Calculated properties

lutetium nickel antimonide LuNi₂Sb [P6₃/mmc, No. 194]; PBEsol+DMFT; largest lasting moment of a d shell in the paramagnet 0.079 μB; largest instantaneous moment of a d shell 0.970 μB; mass enhancement of the quasiparticles 1.280
HfFeIr₂Co₂AlGa [P4̄m2, No. 115], 1/1 SL; DFT-PBEsol; density 12.78 g/cm³; mean distance to the nearest neighbour 2.564 Å; lattice constant a 4.261 Å; lattice constant c 5.964 Å; mean distance from Ga to its 12 nearest neighbours 2.699 Å; mean distance from Al to its 12 nearest neighbours 2.767 Å